First-principles data

Crystal; Space group; Theory; Shear modulus [GPa]; Young's modulus [GPa]; expt.
KNbTeO6; P41; DFT-r2SCAN; 83; 197; KNbTeO6 (phase not stated): shear modulus 80.6 GPa (ceramic, 298 K), Young's modulus 196 GPa (ceramic, 298 K)
triclinic WO3; No. 2; DFT-r2SCAN; 43; 97; -